First-principles data

With DFT (r2SCAN), we obtain for a neutral Sr-site vacancy (V(Sr)) in strontium gadolinium oxide SrGd2O4 (Pnma, no. 62) (Sr-rich limit) a formation energy of 8.08 eV.
With DFT (r2SCAN), we obtain for a neutral Zn-site vacancy (V(Zn)) in intermetallic Ta2Ru3Zn (P4/mmm, no. 123) (Zn-rich limit) a formation energy of 1.95 eV.